r²SCAN predicts that an O atom (bonded to 1 In, 1 Ga and 1 Zn; to 2 In and 1 Ga without the defect; 2.87 Å from the defect) at an O vacancy holding one H (charge -1; as H on metal; the missing O was bonded to 2 In and 1 Zn; nearest metals Zn at 1.8 Å, In at 2.3 Å, In at 2.3 Å, Ga at 3.2 Å and Ga at 3.7 Å) in amorphous InGaZnO4 of low density (4.75 g/cm³) (remark: such values missed their lab check; a learned potential made the glass; metals trap two of the electrons, and in HSE06 such forms are almost never as stable as charge +1; the sign means little, as η is near 1) has a ¹⁷O QCC (C_Q) of 5.02 MHz and an EFG tensor asymmetry of 0.92.
HSE06 on r2SCAN geometries gives an O atom (bonded to 1 In and 2 Ga at 1.83 to 2.19 Å) in amorphous In-Ga-Zn-O (In:Ga:Zn = 2:2:1) (defect-free quenched configuration #6) (remark: such values missed their lab check; a learned potential made the glass; the sign means little, as η is near 1) a ¹⁷O QCC (C_Q) of -2.58 MHz.
r²SCAN gives an O atom (bonded to 4 In; 2.85 Å from the defect) at an O vacancy (charge +2; the missing O was bonded to 2 In and 1 Zn; nearest metals In at 2.1 Å, Zn at 2.2 Å, In at 2.6 Å, In at 3.3 Å and In at 3.4 Å) in amorphous In-Ga-Zn-O (In:Ga:Zn = 10:1:1) (remark: such values missed their lab check; a learned potential made the glass; the sign means little, as η is near 1) a ¹⁷O QCC (C_Q) of -1.06 MHz and an EFG tensor asymmetry of 0.90.
LAK on r2SCAN geometries gives an O atom (bonded to 2 In and 2 Ga; to 2 In and 1 Ga without the defect; 3.50 Å from the defect) at an O vacancy holding one H (charge -1; as H on metal; the missing O was bonded to 1 In, 1 Ga and 1 Zn; nearest metals Ga at 1.4 Å, In at 1.8 Å, Zn at 2.2 Å, In at 3.2 Å and Zn at 3.3 Å) in amorphous In-Ga-Zn-O (In:Ga:Zn = 4:2:3) (remark: such values missed their lab check; a learned potential made the glass; it may ionize in a larger cell; metals trap two of the electrons, and in HSE06 such forms are almost never as stable as charge +1) a ¹⁷O QCC (C_Q) of 2.72 MHz.
r²SCAN predicts that an O atom (bonded to 2 In, 1 Ga and 1 Zn; 3.15 Å from the defect) at interstitial H (charge +1; as a hydroxyl; nearest metals In at 2.6 Å, In at 2.6 Å, In at 2.7 Å, Ga at 2.8 Å and Ga at 2.9 Å) in amorphous In-Ga-Zn oxide (In:Ga:Zn = 3:1:2) (remark: such values missed their lab check; a learned potential made the glass) has a ¹⁷O QCC (C_Q) of 3.90 MHz and an EFG tensor asymmetry of 0.43.